At the GGA-PBEsol level, ZnAuAg<sub>3</sub> (No. 8) shows a density of states within about 0.4 eV of the Fermi level of 0.271 states/eV per atom.
At the r²SCAN level, the (10-10) surface of Ni<sub>6</sub>Cu<sub>3</sub>Sn<sub>2</sub>Sb (No. 164) (thickness t = 3.6 Å) shows a work function of 4.39 eV.